Computed values

Task: estimate the r2SCAN result for a Ga atom (bonded to 5 O; 3.65 Å from the defect) at interstitial H (charge -1; as a hydroxyl; nearest metals Zn at 2.4 Å, Zn at 2.4 Å, Zn at 2.5 Å, Ga at 2.8 Å and In at 3.0 Å) in In-Ga-Zn oxide (amorphous, 1:1:2 metal atomic ratio) (remark: not checked against measurements; a learned potential made the glass; it may ionize in a larger cell; metals trap two of the electrons, and in HSE06 such forms are almost never as stable as charge +1; without the cell's charged background, about 0.2 eV higher per unit of positive charge; with the core hole its sign may differ).
Answer: initial-state Ga 1s core-level shift (CLS) from the mean Ga binding energy in the defect-free film -0.33 eV and ΔEB(Ga 1s, initial state) with respect to the same site in the defect-free cell 0.03 eV

Q: What does r2SCAN give for a Ga atom (bonded to 4 O; 2.51 Å from the defect) at interstitial H (charge +1; as a hydroxyl; nearest metals Zn at 2.4 Å, Ga at 2.5 Å, Ga at 2.5 Å, In at 2.6 Å and In at 3.0 Å) in InGaZnO4 in a low-density amorphous state at 5.53 g/cm³ (remark: not checked against measurements; a learned potential made the glass; without the cell's charged background, about 0.2 eV higher per unit of positive charge; with the core hole its sign may differ)?
A: The initial-state Ga 1s core-level shift (CLS) from the mean Ga binding energy in the defect-free film is 0.55 eV and the ΔEB(Ga 1s, initial state) with respect to the same site in the defect-free cell is 0.22 eV.

Q: What does r2SCAN give for a Ga atom (bonded to 4 O; 3.43 Å from the defect) at interstitial H (charge +1; as a hydroxyl; nearest metals Ga at 2.5 Å, Ga at 2.6 Å, Ga at 2.9 Å, Ga at 3.0 Å and Ga at 3.3 Å) in amorphous Ga2O3 (remark: not checked against measurements; a learned potential made the glass; without the cell's charged background, about 0.2 eV higher per unit of positive charge; with the core hole its sign may differ)?
A: The initial-state Ga 1s core-level shift (CLS) from the mean Ga binding energy in the defect-free film is 0.08 eV and the ΔEB(Ga 1s, initial state) with respect to the same site in the defect-free cell is 0.04 eV.

Task: estimate the r2SCAN result for a Ga atom (bonded to 4 O; 3.72 Å from the defect) at interstitial H (charge -1; as a hydroxyl; nearest metals Ga at 2.4 Å, Zn at 2.6 Å, In at 2.9 Å, Zn at 3.0 Å and Zn at 3.0 Å) in In-Ga-Zn oxide (amorphous, 1:3:2 metal atomic ratio) (remark: not checked against measurements; a learned potential made the glass; metals trap two of the electrons, and in HSE06 such forms are almost never as stable as charge +1; includes a lasting rearrangement of the glass; without the cell's charged background, about 0.2 eV higher per unit of positive charge; with the core hole its sign may differ).
Answer: initial-state Ga 1s core-level shift (CLS) from the mean Ga binding energy in the defect-free film 0.02 eV and ΔEB(Ga 1s, initial state) with respect to the same site in the defect-free cell 0.11 eV

Task: estimate the r2SCAN result for a Ga atom (bonded to 5 O; 2.80 Å from the defect) at interstitial H (charge -1; as a hydroxyl; nearest metals Ga at 2.4 Å, Ga at 2.6 Å, Ga at 2.6 Å, Ga at 2.8 Å and Zn at 2.8 Å) in amorphous Ga-Zn-O with Ga:Zn = 5:1 (remark: not checked against measurements; a learned potential made the glass; it may ionize in a larger cell; metals trap two of the electrons, and in HSE06 such forms are almost never as stable as charge +1; includes a lasting rearrangement of the glass; without the cell's charged background, about 0.2 eV higher per unit of positive charge; with the core hole its sign may differ).
Answer: initial-state Ga 1s core-level shift (CLS) from the mean Ga binding energy in the defect-free film -0.31 eV and ΔEB(Ga 1s, initial state) with respect to the same site in the defect-free cell -0.38 eV

Task: estimate the r2SCAN result for a Ga atom (bonded to 5 O; 3.14 Å from the defect) at interstitial H (charge -1; as H on metal; nearest metals Zn at 1.6 Å, Zn at 1.7 Å, Ga at 3.1 Å, In at 3.3 Å and In at 3.3 Å) in amorphous In-Ga-Zn oxide (In:Ga:Zn = 3:1:2) (remark: not checked against measurements; a learned potential made the glass; usually not the lowest form at this charge; without the cell's charged background, about 0.2 eV higher per unit of positive charge; with the core hole its sign may differ).
Answer: initial-state Ga 1s core-level shift (CLS) from the mean Ga binding energy in the defect-free film -0.01 eV and ΔEB(Ga 1s, initial state) with respect to the same site in the defect-free cell -0.06 eV

Task: estimate the r2SCAN result for a Ga atom (bonded to 5 O; to 6 O without the defect; 2.28 Å from the defect) at an O vacancy holding one H (charge +1; as H on metal; the missing O was bonded to 3 Ga; nearest metals Ga at 1.8 Å, Ga at 2.2 Å, Ga at 2.3 Å, Ga at 2.8 Å and Ga at 3.4 Å) in amorphous In-Ga-O with In:Ga = 1:5 (remark: not checked against measurements; a learned potential made the glass; without the cell's charged background, about 0.2 eV higher per unit of positive charge; with the core hole its sign may differ).
Answer: initial-state Ga 1s core-level shift (CLS) from the mean Ga binding energy in the defect-free film -0.05 eV and ΔEB(Ga 1s, initial state) with respect to the same site in the defect-free cell 0.35 eV

Task: estimate the r2SCAN result for a Ga atom (bonded to 5 O; 3.94 Å from the defect) at an O vacancy holding one H (charge +1; as H on metal; the missing O was bonded to 2 In and 1 Ga; nearest metals Ga at 1.9 Å, In at 2.2 Å, In at 2.4 Å, Ga at 3.0 Å and Ga at 3.4 Å) in amorphous In-Ga-O with In:Ga = 1:2 (remark: not checked against measurements; a learned potential made the glass; without the cell's charged background, about 0.2 eV higher per unit of positive charge; with the core hole its sign may differ).
Answer: initial-state Ga 1s core-level shift (CLS) from the mean Ga binding energy in the defect-free film 0.23 eV and ΔEB(Ga 1s, initial state) with respect to the same site in the defect-free cell 0.06 eV

Q: What does r2SCAN give for a Ga atom (bonded to 4 O; 3.10 Å from the defect) at an O vacancy holding one H (charge +1; as H on metal; the missing O was bonded to 2 In and 1 Ga; nearest metals Ga at 1.7 Å, In at 2.1 Å, In at 2.8 Å, Ga at 3.1 Å and Ga at 3.2 Å) in amorphous In-Ga oxide (In:Ga = 1:1) (remark: not checked against measurements; a learned potential made the glass; without the cell's charged background, about 0.2 eV higher per unit of positive charge; with the core hole its sign may differ)?
A: The initial-state Ga 1s core-level shift (CLS) from the mean Ga binding energy in the defect-free film is -0.05 eV and the ΔEB(Ga 1s, initial state) with respect to the same site in the defect-free cell is 0.05 eV.